With WC, we obtain for the (110) surface of NbCr in Pm-3m (10.8 Å film) a D(E) averaged from about 0.2 eV below to about 0.2 eV above E$_F$ of 1.144 states/eV per atom.